| compound | symmetry | functional | result |
|---|---|---|---|
| Mg2Zn2SeTe3 | Pm | GGA-PBEsol | crystal density 4.595 g cm⁻³; mean NN distance 2.604 angstrom; a-axis lattice constant 7.469 angstrom; unit-cell parameter b 4.326 angstrom; lattice parameter c 7.585 angstrom; conventional unit cell angle β 109.0 degrees |
| Ca3Ag | Pm-3m | GGA-PBE | crystal density 2.919 g cm⁻³; mean NN distance 3.580 angstrom; a-axis lattice constant 5.062 angstrom; mean bond length at the Ca site for 12-fold coordination 3.580 angstrom; mean bond length at the Ag site for 12-fold coordination 3.580 angstrom |